Simulation summary

LaAg4Zn (Cmmm) by HSE06 hybrid DFT -> density of states within about 0.2 eV of the Fermi energy 0.472 states/eV per atom
MgPt2In (I4/mmm), (001) biaxial strain, ε = -1.5% by LAK -> density of states within about 0.2 eV of the Fermi energy 0.201 states/eV per atom, ⟨vF⟩ 12.08 10⁵ m/s
TiCd2Sn (P4/mmm), in the TiAu2Sn lattice by r2SCAN meta-GGA -> density of states within about 0.2 eV of the Fermi energy 0.337 states/eV per atom, ⟨vF⟩ 5.801 10⁵ m/s, ħω_p (directional average) 4.468 eV, ωp (basal plane) 4.574 eV, free-carrier plasma energy in the c direction 4.248 eV, ρ0λ averaged over transport directions 17.34 10⁻¹⁶ Ω m²
SrAuBi (P-6m2) by r2SCAN meta-GGA -> density of states within about 0.2 eV of the Fermi energy 0.220 states/eV per atom, ⟨vF⟩ 3.950 10⁵ m/s
AgY2 (P4/mmm) by WC -> density of states within about 0.2 eV of the Fermi energy 1.058 states/eV per atom
V2Cu3 (I4/mmm), on the lattice of V2Co3 by DFT (PBEsol) -> density of states within about 0.2 eV of the Fermi energy 0.874 states/eV per atom
ScNiGe (P-62m) by HISS -> density of states within about 0.2 eV of the Fermi energy 0.426 states/eV per atom
V2Al (I4/mmm) by DFT (PBEsol) -> density of states within about 0.2 eV of the Fermi energy 0.903 states/eV per atom, ⟨vF⟩ 2.866 10⁵ m/s, Hill-averaged shear modulus GH 97.30 GPa, Young's modulus (Voigt–Reuss–Hill average) 242.6 GPa, single-crystal elastic constant C11 253.4 GPa, single-crystal elastic constant C12 139.3 GPa
SrTl (Pm-3m), in the SrCd lattice by SCAN -> density of states within about 0.2 eV of the Fermi energy 0.520 states/eV per atom, ⟨vF⟩ 8.678 10⁵ m/s
Zr2AgAl2 (P4/mbm) by N12 -> density of states within about 0.2 eV of the Fermi energy 0.463 states/eV per atom
Ca2Li3 (P-3m1) by HSE06 hybrid DFT -> density of states within about 0.2 eV of the Fermi energy 0.448 states/eV per atom
Ba3InO (Pm-3m), (001) biaxial strain, ε = +2% by BLYP -> density of states within about 0.2 eV of the Fermi energy 0.963 states/eV per atom, energy difference ΔE with respect to the unstrained lattice 3.143 meV/atom, direction-averaged in-plane stress σip (positive for tension) 0.705 GPa
MgIrCu2 (P4/mmm) by SCAN -> density of states within about 0.2 eV of the Fermi energy 0.481 states/eV per atom, ⟨vF⟩ 5.621 10⁵ m/s
MoSe2 (R-3m) by DFT-LDA -> density of states within about 0.2 eV of the Fermi energy 0.355 states/eV per atom, ⟨vF⟩ 3.525 10⁵ m/s
Ta5Ru (Cmmm), +4.5% strain along [100], no Poisson relaxation by r2SCAN meta-GGA -> density of states within about 0.2 eV of the Fermi energy 0.774 states/eV per atom, energy difference ΔE with respect to the unstrained lattice 32.51 meV/atom, uniaxial stress (+ tensile, − compressive) 12.99 GPa
TaMoCSe2 (P3m1) by HISS -> density of states within about 0.2 eV of the Fermi energy 0.304 states/eV per atom